First-principles data

Formula, Symmetry, Functional, Result
CaCoPtO6, P312, r2SCAN+rVV10, magnetization M 0.33 Bohr magnetons per atom
In2AlSbAs2, P3m1, r2SCAN, enthalpy of formation -0.35 eV per atom